CmO2 (Fm-3m)
functional: EV93
maximum local spin moment: 6.296 μ_B

L12 zirconium trialuminide
functional: LDA
remark: doubtful
average electron speed at the Fermi level: 7.057 10⁵ m/s

vanadium disulfide (R-3m)
functional: r2SCAN+rVV10
remark: not the ground state; doubtful
average DOS within approximately ±0.2 eV of the Fermi level: 0.714 states/eV per atom
average electron speed at the Fermi level: 3.104 10⁵ m/s

BaGa2Se2Te2 (Cccm)
functional: r2SCAN
direction-averaged hole mass m_h (harmonic mean): 0.661 mₑ
arithmetic mean of the Voigt and Reuss shear moduli: 15.12 GPa
VRH Young's modulus: 38.04 GPa
Poisson's ratio from the Hill-averaged bulk and shear moduli: 0.258
polycrystalline longitudinal elastic wave velocity v_l: 3.059 km/s